Calculated properties

Within r2SCAN, AgRhF4 (C2/c) is found to have an electronic permittivity of 3.61, an ionic permittivity of 3.09, a refractive index of 1.90, a birefringence of 0.226, a reflectance below the gap of 0.096 and an electronic polarisability of 9.57 Å³ per formula unit. Within r²SCAN+U and HSE06, HfTiF6 (R-3m) is found to have an electronic permittivity of 2.12, an ionic permittivity of 2.51, a refractive index of 1.46, a birefringence of 0.013, a reflectance below the gap of 0.035 and an electronic polarisability of 9.12 Å³ per formula unit. Within r²SCAN+U and HSE06, CoPdPt2O6 (Cmmm) is found to have an electronic permittivity of 7.22, an ionic permittivity of 3.58, a refractive index of 2.69, a birefringence of 0.177, a reflectance below the gap of 0.209 and an electronic polarisability of 17.9 Å³ per formula unit. NaCu2O2 (Pnma) was studied in HSE06, where its electronic permittivity equals 4.62, its refractive index equals 2.15, its birefringence equals 0.507, its reflectance below the gap equals 0.133 and its electronic polarisability equals 7.72 Å³ per formula unit.